Relaxed structures from a DFT study of P on N's site at the threading edge (a-type) dislocation in GaN (P63mc)

They can include metastable forms and reference structures, such as a clean host or a free molecule. Learned potentials proposed many of the starting structures, and made any amorphous part.

The defect in the dipole's cell (Ga340N339P, charge -1, net moment 1 μB), relaxed in r2SCAN:
680
Lattice="27.1075 0 -0.0001 1.6682 27.6389 -0.0003 0 0 10.3674" pbc="T T T"
Ga 19.415 0.186 0
Ga 16.012 0.378 0.008
Ga 12.629 0.559 0.004
Ga 5.893 0.697 0.001
Ga 9.251 0.712 0.002
Ga 17.798 2.958 0
Ga 14.435 3.128 0.001
Ga 4.117 3.28 -0.001
Ga 11.032 3.331 0
Ga 7.579 3.471 0.001
Ga 21.159 8.382 0
Ga 24.293 8.397 -0.001
Ga 18.038 8.452 0.001
Ga 27.405 8.504 -0.001
Ga 14.958 8.6 0.001
Ga 3.338 8.71 0
Ga 19.647 11.197 0.002
Ga 22.715 11.152 0
Ga 25.777 11.228 -0.001
Ga 16.621 11.352 0.002
Ga 13.632 11.555 -0.001
Ga 18.192 14.103 0.003
Ga 15.213 14.315 0.002
Ga 12.231 14.527 0.001
Ga 22.723 16.617 0
Ga 19.751 16.81 0.006
Ga 16.798 17.077 0.005
Ga 13.792 17.262 0.005
Ga 7.656 17.408 -0.001
Ga 10.74 17.382 0.003
Ga 18.481 19.831 0.012
Ga 15.438 19.994 0.009
Ga 12.342 20.118 0.005
Ga 9.212 20.173 0.002
Ga 17.278 22.663 0.006
Ga 14.057 22.815 0.004
Ga 10.833 22.902 0.001
Ga 22.719 25.018 0.013
Ga 19.239 25.288 0.019
Ga 15.872 25.439 0.006
Ga 9.232 25.641 0.001
Ga 12.537 25.587 0.003
Ga 20.376 22.599 0.057
Ga 21.351 19.37 0.259
P 22.31 21.481 0.431
N 21.16 8.385 1.95
N 24.294 8.401 1.948
N 27.408 8.515 1.947
N 14.95 8.614 1.949
N 3.342 8.73 1.94
N 11.94 8.832 1.937
N 6.174 9.139 1.896
N 9.126 9.212 1.887
N 19.652 11.206 1.943
N 22.714 11.161 1.94
N 25.767 11.245 1.939
N 1.667 11.45 1.937
N 16.627 11.368 1.946
N 13.637 11.576 1.942
N 4.599 11.767 1.925
N 10.701 11.847 1.924
N 7.641 11.929 1.92
N 21.197 13.931 1.929
N 24.225 13.968 1.929
N 18.201 14.117 1.943
N 27.216 14.17 1.93
N 15.222 14.336 1.945
N 3.072 14.452 1.932
N 12.242 14.548 1.939
N 6.108 14.627 1.932
N 9.191 14.656 1.934
N 22.705 16.651 1.916
N 19.754 16.816 1.935
N 25.676 16.863 1.911
N 16.802 17.091 1.946
N 1.529 17.161 1.928
N 4.567 17.341 1.935
N 13.797 17.278 1.945
N 7.651 17.417 1.94
N 10.742 17.394 1.943
N 24.016 19.469 1.889
N 26.976 19.854 1.921
N 2.949 20.044 1.936
N 6.071 20.148 1.943
N 9.211 20.174 1.948
N 25.042 22.468 1.902
N 28.24 22.669 1.935
N 4.372 22.822 1.946
N 22.774 0.143 1.968
N 19.423 0.156 1.97
N 16.014 0.343 1.971
N 26.191 0.31 1.96
N 2.494 0.5 1.962
N 12.626 0.532 1.968
N 5.891 0.677 1.969
N 9.247 0.694 1.971
N 17.801 2.936 1.966
N 21.114 2.873 1.963
N 24.431 2.906 1.962
N 0.7 3.049 1.962
N 14.433 3.101 1.967
N 4.117 3.248 1.967
N 11.03 3.3 1.97
N 7.577 3.463 1.982
N 19.509 5.635 1.959
N 22.759 5.614 1.958
N 16.244 5.733 1.962
N 26.03 5.676 1.959
N 2.249 5.83 1.963
N 12.928 5.91 1.965
N 5.665 6.1 1.975
N 9.513 6.187 1.974
N 18.036 8.459 1.951
N 18.552 19.805 1.951
N 15.457 19.994 1.953
N 12.346 20.121 1.951
N 20.358 22.488 1.956
N 17.244 22.641 1.956
N 14.041 22.806 1.957
N 7.605 22.9 1.952
N 10.827 22.894 1.956
N 22.761 24.967 1.983
N 19.242 25.235 1.981
N 26.268 25.212 1.955
N 2.564 25.407 1.953
N 15.864 25.413 1.966
N 5.917 25.564 1.958
N 9.229 25.624 1.962
N 12.532 25.57 1.964
Ga 22.518 18.467 2.545
Ga 23.607 21.281 2.487
Ga 19.447 2.008 2.593
Ga 22.77 1.997 2.591
Ga 26.146 2.144 2.591
Ga 16.08 2.173 2.598
Ga 2.445 2.334 2.595
Ga 12.693 2.368 2.598
Ga 5.877 2.53 2.599
Ga 9.279 2.55 2.6
Ga 21.127 4.716 2.593
Ga 24.404 4.749 2.592
Ga 17.855 4.778 2.593
Ga 0.619 4.881 2.593
Ga 14.543 4.933 2.595
Ga 4.008 5.077 2.599
Ga 11.157 5.136 2.598
Ga 7.56 5.321 2.637
Ga 19.575 7.475 2.595
Ga 22.732 7.454 2.594
Ga 25.888 7.513 2.594
Ga 16.439 7.572 2.596
Ga 1.905 7.652 2.595
Ga 13.349 7.729 2.596
Ga 4.941 7.864 2.598
Ga 10.355 7.937 2.594
Ga 21.171 10.22 2.594
Ga 24.263 10.236 2.593
Ga 18.094 10.298 2.597
Ga 27.332 10.352 2.592
Ga 15.063 10.458 2.596
Ga 3.238 10.568 2.59
Ga 12.073 10.669 2.591
Ga 6.159 10.936 2.591
Ga 9.155 10.992 2.589
Ga 19.654 13.034 2.595
Ga 22.718 12.985 2.59
Ga 25.772 13.075 2.587
Ga 16.65 13.21 2.596
Ga 1.67 13.288 2.586
Ga 13.667 13.42 2.592
Ga 4.633 13.581 2.59
Ga 7.657 13.726 2.591
Ga 10.692 13.654 2.593
Ga 21.187 15.737 2.589
Ga 24.238 15.786 2.585
Ga 18.211 15.954 2.605
Ga 27.233 16.002 2.58
Ga 15.245 16.182 2.595
Ga 3.094 16.281 2.586
Ga 6.126 16.444 2.59
Ga 12.242 16.374 2.595
Ga 9.193 16.473 2.593
Ga 19.983 18.664 2.564
Ga 25.594 18.676 2.575
Ga 16.943 18.932 2.595
Ga 1.464 18.995 2.576
Ga 13.869 19.112 2.595
Ga 4.536 19.169 2.586
Ga 7.648 19.244 2.59
Ga 10.767 19.222 2.593
Ga 18.822 21.646 2.612
Ga 26.696 21.673 2.583
Ga 15.612 21.831 2.596
Ga 2.791 21.87 2.579
Ga 6.007 21.979 2.586
Ga 9.216 22.006 2.59
Ga 12.417 21.955 2.593
Ga 20.892 24.161 2.62
Ga 24.597 24.256 2.574
Ga 17.508 24.46 2.587
Ga 28.023 24.489 2.576
Ga 14.165 24.638 2.592
Ga 4.277 24.652 2.584
Ga 7.587 24.735 2.589
Ga 10.87 24.73 2.591
Ga 22.754 26.856 2.589
Ga 19.342 27.046 2.602
Ga 26.186 27.041 2.588
Ga 2.497 27.236 2.588
Ga 15.95 27.242 2.596
Ga 5.893 27.403 2.59
Ga 12.576 27.411 2.594
Ga 9.241 27.469 2.593
Ga 7.671 8.436 2.719
N 23.587 21.276 4.39
N 24.405 4.768 4.55
N 19.579 7.475 4.543
N 22.731 7.456 4.541
N 25.883 7.515 4.539
N 1.891 7.646 4.534
N 16.45 7.567 4.541
N 13.374 7.714 4.535
N 4.914 7.842 4.526
N 10.396 7.908 4.521
N 7.681 8.147 4.515
N 21.17 10.213 4.536
N 24.266 10.229 4.534
N 18.091 10.285 4.538
N 27.339 10.339 4.532
N 15.061 10.439 4.538
N 3.251 10.549 4.529
N 12.068 10.648 4.53
N 6.178 10.89 4.509
N 9.146 10.953 4.504
N 19.649 13.023 4.532
N 22.718 12.978 4.527
N 25.783 13.061 4.525
N 16.642 13.191 4.538
N 1.691 13.265 4.526
N 13.653 13.394 4.535
N 4.654 13.555 4.522
N 10.679 13.63 4.524
N 7.661 13.703 4.519
N 21.183 15.745 4.52
N 24.244 15.776 4.513
N 18.21 15.942 4.543
N 27.252 15.98 4.517
N 15.23 16.153 4.538
N 3.112 16.259 4.524
N 6.135 16.427 4.527
N 12.229 16.352 4.535
N 9.189 16.457 4.531
N 22.647 18.479 4.468
N 19.835 18.677 4.508
N 25.651 18.663 4.494
N 16.875 18.907 4.538
N 1.488 18.979 4.518
N 13.841 19.096 4.541
N 4.545 19.159 4.53
N 7.647 19.236 4.536
N 10.756 19.212 4.539
N 26.675 21.681 4.542
N 2.786 21.875 4.538
N 6.005 21.984 4.542
N 9.214 22.01 4.546
N 12.413 21.956 4.55
N 24.587 24.298 4.547
N 28.02 24.519 4.542
N 4.276 24.674 4.547
N 19.445 2.034 4.559
N 22.776 2.025 4.556
N 16.084 2.196 4.559
N 26.15 2.177 4.553
N 2.447 2.369 4.557
N 12.692 2.399 4.562
N 5.879 2.555 4.568
N 9.277 2.573 4.57
N 21.129 4.731 4.551
N 17.857 4.795 4.552
N 0.616 4.906 4.551
N 14.551 4.95 4.554
N 4.006 5.107 4.561
N 11.162 5.16 4.562
N 7.568 5.332 4.594
N 18.781 21.623 4.563
N 15.608 21.829 4.556
N 20.956 24.201 4.582
N 17.506 24.492 4.557
N 10.868 24.745 4.554
N 14.163 24.657 4.557
N 7.586 24.752 4.551
N 22.759 26.895 4.565
N 19.353 27.062 4.567
N 26.19 27.076 4.554
N 2.5 27.272 4.551
N 15.948 27.275 4.56
N 5.895 27.431 4.556
N 12.573 27.437 4.56
N 9.24 27.491 4.559
Ga 24.071 19.565 5.081
Ga 24.878 22.443 5.122
Ga 19.419 0.174 5.186
Ga 22.771 0.166 5.179
Ga 26.186 0.339 5.181
Ga 16.028 0.351 5.189
Ga 2.494 0.532 5.182
Ga 12.633 0.556 5.187
Ga 5.893 0.697 5.184
Ga 9.252 0.711 5.186
Ga 21.112 2.888 5.182
Ga 24.43 2.929 5.18
Ga 17.8 2.953 5.184
Ga 0.697 3.078 5.182
Ga 14.441 3.119 5.184
Ga 4.117 3.28 5.183
Ga 11.034 3.329 5.184
Ga 7.58 3.471 5.185
Ga 19.51 5.642 5.182
Ga 22.757 5.623 5.181
Ga 16.251 5.741 5.18
Ga 26.025 5.689 5.179
Ga 2.242 5.844 5.176
Ga 12.939 5.916 5.175
Ga 5.668 6.121 5.173
Ga 9.511 6.219 5.17
Ga 21.159 8.384 5.184
Ga 24.292 8.4 5.183
Ga 18.039 8.454 5.185
Ga 27.404 8.507 5.183
Ga 14.959 8.6 5.185
Ga 3.337 8.712 5.183
Ga 11.954 8.809 5.182
Ga 6.212 9.083 5.166
Ga 9.106 9.158 5.16
Ga 19.649 11.203 5.186
Ga 22.714 11.16 5.184
Ga 25.772 11.238 5.181
Ga 1.678 11.432 5.18
Ga 16.623 11.355 5.186
Ga 13.632 11.554 5.183
Ga 4.622 11.739 5.177
Ga 10.688 11.82 5.178
Ga 7.646 11.905 5.176
Ga 21.194 13.948 5.185
Ga 24.227 13.969 5.177
Ga 18.199 14.114 5.188
Ga 27.23 14.155 5.175
Ga 15.213 14.314 5.186
Ga 3.091 14.431 5.177
Ga 12.231 14.526 5.185
Ga 6.119 14.611 5.18
Ga 9.189 14.641 5.182
Ga 22.7 16.705 5.158
Ga 19.769 16.87 5.189
Ga 25.68 16.861 5.168
Ga 1.539 17.144 5.172
Ga 16.793 17.074 5.19
Ga 4.574 17.329 5.179
Ga 13.791 17.261 5.189
Ga 7.654 17.408 5.183
Ga 10.739 17.382 5.186
Ga 18.459 19.808 5.189
Ga 26.995 19.85 5.158
Ga 2.951 20.039 5.173
Ga 15.431 19.992 5.19
Ga 6.071 20.147 5.181
Ga 12.338 20.117 5.188
Ga 9.209 20.172 5.185
Ga 17.284 22.661 5.204
Ga 28.21 22.684 5.167
Ga 4.362 22.835 5.177
Ga 14.056 22.814 5.19
Ga 7.604 22.909 5.182
Ga 10.832 22.902 5.186
Ga 22.743 25.001 5.184
Ga 19.277 25.201 5.195
Ga 26.247 25.229 5.174
Ga 2.556 25.435 5.177
Ga 15.881 25.432 5.187
Ga 5.916 25.585 5.181
Ga 9.232 25.641 5.184
Ga 12.539 25.586 5.186
Ga 21.332 19.667 5.27
Ga 20.54 22.344 5.26
N 24.133 19.496 7.029
N 22.774 0.146 7.149
N 26.185 0.302 7.145
N 2.492 0.498 7.146
N 17.8 2.938 7.15
N 21.115 2.874 7.146
N 24.431 2.907 7.145
N 0.698 3.047 7.146
N 14.433 3.102 7.149
N 19.509 5.636 7.143
N 22.759 5.615 7.141
N 16.245 5.735 7.146
N 26.03 5.676 7.142
N 2.248 5.829 7.146
N 12.928 5.911 7.149
N 21.16 8.387 7.133
N 24.294 8.402 7.132
N 18.037 8.463 7.135
N 27.408 8.514 7.13
N 14.952 8.617 7.133
N 3.342 8.729 7.123
N 11.941 8.833 7.12
N 6.174 9.138 7.08
N 9.126 9.212 7.071
N 19.654 11.214 7.127
N 22.713 11.166 7.123
N 25.768 11.243 7.121
N 1.668 11.448 7.12
N 16.63 11.376 7.13
N 13.638 11.577 7.125
N 4.6 11.766 7.109
N 10.702 11.847 7.108
N 7.641 11.928 7.103
N 21.199 13.954 7.116
N 24.229 13.963 7.108
N 18.211 14.138 7.127
N 27.219 14.167 7.113
N 15.224 14.338 7.128
N 3.073 14.452 7.115
N 12.243 14.547 7.122
N 6.109 14.626 7.116
N 9.191 14.655 7.118
N 22.725 16.656 7.08
N 19.781 16.902 7.131
N 25.688 16.859 7.098
N 16.799 17.1 7.131
N 1.535 17.163 7.113
N 4.57 17.343 7.119
N 13.797 17.279 7.129
N 7.652 17.417 7.124
N 10.742 17.394 7.127
N 18.469 19.834 7.133
N 27.027 19.862 7.097
N 2.965 20.048 7.115
N 15.428 20.003 7.134
N 12.336 20.123 7.133
N 6.075 20.15 7.125
N 9.21 20.175 7.131
N 24.852 22.416 7.109
N 20.502 22.496 7.14
N 28.203 22.67 7.122
N 4.361 22.822 7.131
N 14.05 22.808 7.143
N 7.602 22.9 7.136
N 10.828 22.895 7.14
N 26.246 25.185 7.142
N 2.557 25.403 7.138
N 15.865 25.416 7.149
N 5.915 25.563 7.142
N 9.228 25.624 7.146
N 12.532 25.571 7.148
N 19.422 0.161 7.156
N 16.012 0.346 7.151
N 12.626 0.533 7.152
N 5.89 0.676 7.153
N 9.246 0.694 7.155
N 4.116 3.247 7.151
N 11.029 3.301 7.154
N 7.576 3.462 7.166
N 5.664 6.099 7.159
N 9.513 6.187 7.158
N 21.438 19.672 7.174
N 17.277 22.653 7.151
N 22.757 24.991 7.162
N 19.237 25.24 7.15
Ga 22.705 18.431 7.748
Ga 25.67 18.677 7.731
Ga 23.509 21.135 7.732
Ga 26.646 21.662 7.725
Ga 19.446 2.012 7.777
Ga 22.772 1.999 7.774
Ga 26.144 2.139 7.774
Ga 16.079 2.176 7.779
Ga 2.444 2.332 7.778
Ga 12.692 2.37 7.781
Ga 5.877 2.529 7.783
Ga 9.279 2.551 7.783
Ga 21.127 4.717 7.776
Ga 24.404 4.749 7.775
Ga 17.854 4.78 7.777
Ga 0.618 4.88 7.776
Ga 14.542 4.935 7.778
Ga 4.008 5.077 7.783
Ga 11.156 5.137 7.782
Ga 7.559 5.32 7.821
Ga 19.575 7.477 7.779
Ga 22.732 7.455 7.777
Ga 25.888 7.514 7.777
Ga 16.44 7.574 7.779
Ga 1.905 7.651 7.779
Ga 13.35 7.73 7.78
Ga 4.941 7.863 7.781
Ga 10.356 7.938 7.778
Ga 21.171 10.224 7.777
Ga 24.262 10.238 7.775
Ga 18.096 10.303 7.78
Ga 27.332 10.351 7.775
Ga 15.066 10.462 7.779
Ga 3.239 10.567 7.774
Ga 12.074 10.67 7.774
Ga 6.16 10.935 7.774
Ga 9.156 10.992 7.772
Ga 19.658 13.045 7.777
Ga 22.716 12.992 7.771
Ga 25.775 13.07 7.769
Ga 16.658 13.222 7.778
Ga 1.673 13.285 7.769
Ga 13.669 13.42 7.776
Ga 4.635 13.581 7.773
Ga 7.657 13.725 7.775
Ga 10.693 13.654 7.776
Ga 21.193 15.771 7.764
Ga 24.25 15.773 7.757
Ga 18.231 15.985 7.771
Ga 27.245 15.996 7.761
Ga 15.247 16.183 7.779
Ga 3.1 16.28 7.768
Ga 6.128 16.444 7.774
Ga 12.243 16.373 7.778
Ga 9.193 16.473 7.777
Ga 19.906 18.763 7.803
Ga 16.905 18.946 7.781
Ga 1.494 18.998 7.763
Ga 13.855 19.115 7.779
Ga 4.545 19.171 7.769
Ga 7.649 19.244 7.774
Ga 10.763 19.223 7.777
Ga 18.892 21.658 7.751
Ga 15.63 21.834 7.774
Ga 2.775 21.87 7.758
Ga 6.003 21.98 7.768
Ga 9.216 22.007 7.773
Ga 12.421 21.956 7.775
Ga 20.897 24.222 7.767
Ga 24.553 24.245 7.757
Ga 17.508 24.472 7.774
Ga 28.012 24.487 7.762
Ga 14.166 24.64 7.775
Ga 4.273 24.652 7.767
Ga 7.585 24.735 7.772
Ga 10.87 24.731 7.775
Ga 22.756 26.87 7.775
Ga 26.178 27.029 7.766
Ga 19.337 27.054 7.776
Ga 2.494 27.233 7.771
Ga 15.948 27.245 7.778
Ga 5.892 27.403 7.774
Ga 12.576 27.412 7.778
Ga 9.24 27.469 7.777
Ga 7.672 8.435 7.902
N 19.446 2.043 9.742
N 22.777 2.029 9.74
N 16.076 2.215 9.741
N 26.15 2.177 9.736
N 2.447 2.369 9.74
N 12.689 2.402 9.745
N 21.129 4.734 9.735
N 17.857 4.798 9.736
N 24.405 4.769 9.733
N 0.616 4.905 9.734
N 14.548 4.957 9.737
N 4.007 5.106 9.744
N 11.161 5.162 9.746
N 19.578 7.475 9.726
N 22.732 7.456 9.725
N 25.884 7.513 9.722
N 1.893 7.644 9.718
N 16.449 7.567 9.724
N 13.373 7.716 9.718
N 4.915 7.841 9.71
N 10.396 7.909 9.705
N 7.682 8.146 9.699
N 21.17 10.21 9.719
N 24.268 10.224 9.717
N 18.089 10.283 9.721
N 27.343 10.333 9.715
N 15.059 10.438 9.72
N 3.254 10.547 9.713
N 12.068 10.649 9.713
N 6.179 10.889 9.693
N 9.146 10.953 9.688
N 19.645 13.015 9.714
N 22.722 12.968 9.709
N 25.794 13.046 9.707
N 16.637 13.187 9.719
N 1.698 13.26 9.709
N 13.653 13.395 9.719
N 4.657 13.554 9.705
N 10.68 13.631 9.708
N 7.662 13.703 9.703
N 21.185 15.723 9.695
N 24.27 15.739 9.689
N 18.196 15.927 9.709
N 27.272 15.966 9.698
N 15.232 16.157 9.723
N 3.12 16.256 9.707
N 6.138 16.427 9.711
N 12.23 16.353 9.718
N 9.191 16.457 9.714
N 22.709 18.38 9.684
N 19.834 18.643 9.749
N 25.699 18.637 9.664
N 16.893 18.92 9.73
N 1.504 18.976 9.706
N 13.847 19.098 9.728
N 4.551 19.158 9.715
N 7.65 19.236 9.72
N 10.759 19.212 9.724
N 23.665 21.214 9.678
N 18.808 21.647 9.715
N 26.699 21.665 9.687
N 15.612 21.83 9.733
N 2.791 21.873 9.716
N 6.007 21.984 9.725
N 9.215 22.01 9.729
N 12.415 21.956 9.732
N 24.58 24.286 9.73
N 20.882 24.371 9.731
N 17.499 24.507 9.746
N 28.019 24.516 9.729
N 4.276 24.674 9.731
N 10.867 24.745 9.737
N 14.16 24.659 9.74
N 7.586 24.752 9.734
N 19.33 27.12 9.742
N 26.189 27.079 9.732
N 2.499 27.272 9.734
N 15.942 27.282 9.744
N 5.895 27.431 9.739
N 12.571 27.437 9.744
N 9.24 27.491 9.742
N 5.879 2.554 9.751
N 9.276 2.573 9.753
N 7.567 5.332 9.778
N 22.763 26.907 9.751
Ga 6.213 9.083 10.35
Ga 9.106 9.158 10.343
Ga 24.132 19.413 10.344
Ga 25.031 22.482 10.327
Ga 28.228 22.683 10.348
Ga 22.772 0.173 10.365
Ga 26.187 0.341 10.364
Ga 2.494 0.532 10.366
Ga 21.114 2.891 10.366
Ga 24.431 2.93 10.365
Ga 0.698 3.078 10.365
Ga 19.51 5.643 10.366
Ga 22.757 5.623 10.365
Ga 16.25 5.742 10.364
Ga 26.026 5.688 10.363
Ga 2.242 5.843 10.36
Ga 12.937 5.92 10.358
Ga 5.668 6.121 10.357
Ga 9.51 6.22 10.353
Ga 11.954 8.811 10.365
Ga 1.681 11.428 10.364
Ga 4.624 11.739 10.361
Ga 10.688 11.82 10.362
Ga 7.647 11.905 10.36
Ga 21.192 13.927 10.365
Ga 24.238 13.943 10.365
Ga 27.238 14.144 10.36
Ga 3.095 14.429 10.361
Ga 6.121 14.61 10.364
Ga 9.189 14.641 10.366
Ga 25.701 16.828 10.351
Ga 1.549 17.139 10.357
Ga 4.579 17.328 10.364
Ga 27.017 19.844 10.351
Ga 2.962 20.039 10.362
Ga 6.075 20.148 10.366
Ga 4.366 22.835 10.359
Ga 7.605 22.91 10.365
Ga 26.251 25.243 10.359
Ga 2.558 25.436 10.361
Ga 5.917 25.585 10.365
